DFT results

| crystal | symmetry | functional | remark | result |
|---|---|---|---|---|
| α-MoB2 | - | HSE06 | - | electronic density of states near the Fermi level (within about 0.4 eV) 0.395 states/eV per atom |
| BaVO2 | R-3m | PBEsol | not the ground state; without LO-TO splitting | top zone-centre optical mode 424 cm-1 |
| Cd2Cu5O7 | R3m | SCAN+rVV10 | - | computed energy gap 0.0 eV |
| ScAlN2 | Cmmm | GW (G₀W₀@HSE06) | - | computed energy gap 2.3 eV |